{"compound": "tetragonal Cr1 Pd12 Sb3", "space_group": "P4/mmm, #123", "method": "r2SCAN", "volume [Å³/atom]": 15.9}
{"compound": "monoclinic Pa1 Te6 Tl3 U2", "space_group": "C2/m, #12", "method": "r2SCAN+rVV10", "band centre from the Fermi level (filled shells, Te 5p) [eV]": -3.28}